Simulation summary

cubic NaCl (100)/tetragonal PtS (101) junction by r2SCAN+rVV10 -> work per unit area to separate the interface into two free surfaces 0.375 J/m2, shortest nearest-neighbor distance across the interface 2.46 Å, interface dipole barrier -1.82 eV